Calculated properties

r²SCAN+rVV10 run on Rb2LaSb4O12F (C2/m) (remark: with most of the surface rearranged) finished: average surface energy of the equilibrium crystal shape = 0.47 J/m2, area fraction of the dominant facet family in the Wulff shape = 63 %, equilibrium morphology flatness = 3.55, elongation of the Wulff shape = 1.08, ECS sphericity = 0.70, formation energy E_f of 5 nm NPs = -1.985 eV/atom
HSE06 run on chalcopyrite-type ZGP finished: calculated smallest valence-to-conduction band separation at the same k-point = 2.04 eV [measured: smallest direct gap = 2.37 eV (chalcopyrite, 298 K)]
r2SCAN run on Sc4SeS4 (C2/m) finished: volumetric mass density = 3.52 g/cm^3, signed distance to the hull of all other phases (positive above) = 43 meV/atom, atomisation energy per atom = 5.51 eV/atom, density of states at the Fermi level = 0.44 per eV per atom
r2SCAN run on LaNbO4 (I41/amd) finished: magnetic moment = 0.00 μB/atom